the reaction ZrF* → Zr* + F* on Al-terminated D023-ZrAl3(110) / optB88-vdW//rev-vdW-DF2 (remark: this method puts whole depositions too far uphill) / ΔEr (each adsorbed species calculated separately): 0.70 eV
near-interfacial H_i defect in a heterostructure of a-Al2O3 on bixbyite In2O3(001), distance to interface 2 = 0.6 Å, in a-Al2O3, CN(O) = 1 at q = +1, CN(Al) = 2 at q = -1 / r2SCAN (remark: one site in one model; its depth differs with its charge; the same calculation in HSE06 missed its lab check) / effective correlation energy U for defect charge q = 0: -3.35 eV
amorphous oxide with a metal composition of In:Ga:Zn = 5:1:3, Zn atom (bonded to 4 O; 2.97 Å from the defect) at an O vacancy holding one H (charge -1; as H on metal; the missing O was bonded to 2 In and 2 Zn; nearest metals In at 1.7 Å, In at 2.0 Å, Zn at 2.3 Å, Zn at 2.9 Å and Ga at 3.6 Å) / LAK on r2SCAN geometries (remark: such values missed their lab check; a learned potential made the glass; it may ionize in a larger cell; metals trap two of the electrons, and in HSE06 such forms are almost never as stable as charge +1) / ⁶⁷Zn quadrupolar coupling constant C_Q: -24.9 MHz
dissociation step *Ir(CO)3 → *Ir(CO)2 + *CO on the (100) facet of Ir / rev-vdW-DF2 (remark: this method puts whole depositions too far uphill) / ΔEr (each adsorbed species calculated separately): -0.24 eV